Simulation summary

compound & space group & system & functional & result \\
\hline
orthorhombic PtBr$_{2}$I$_{2}$ & Cmmm, no. 65 & - & r2SCAN+D3(BJ) & lattice parameter along the a axis 8.310 angstrom; b 9.100 angstrom; c-axis lattice parameter 3.971 angstrom; ρ 6.732 g/cc; average nearest-neighbor distance ⟨d$_{NN}$⟩ 2.570 angstrom \\
orthorhombic ordered Hg$_{0.4}$Cd$_{0.6}$Se$_{0.8}$Te$_{0.2}$ & Imm2, no. 44 & -2% biaxial strain in the (100) plane & r2SCAN & lattice parameter along the a axis 4.518 angstrom; b 4.340 angstrom; c-axis lattice parameter 30.38 angstrom; ρ 6.589 g/cc; average nearest-neighbor distance ⟨d$_{NN}$⟩ 2.668 angstrom; d$_{min}$(Cd–first shell) 2.641 angstrom \\
tetragonal Cr$_{8}$Ir & I4/mmm, no. 139 & +1.5% uniaxial strain along [001] & r2SCAN & lattice parameter along the a axis 8.558 angstrom; c-axis lattice parameter 2.885 angstrom; ρ 9.561 g/cc; average nearest-neighbor distance ⟨d$_{NN}$⟩ 2.403 angstrom; d$_{min}$(Ir–first shell) 2.568 angstrom; distance from Ir to its farthest first-shell neighbor 2.885 angstrom \\
CsGeO6Cl & P312 & +0.8% uniaxial strain along [11-20] & HSE06 & lattice parameter along the a axis 4.718 angstrom; c-axis lattice parameter 6.800 angstrom; ρ 4.245 g/cc; average nearest-neighbor distance ⟨d$_{NN}$⟩ 1.838 angstrom; d$_{min}$(Cs–first shell) 3.016 angstrom; distance from Cs to its farthest first-shell neighbor 3.022 angstrom \\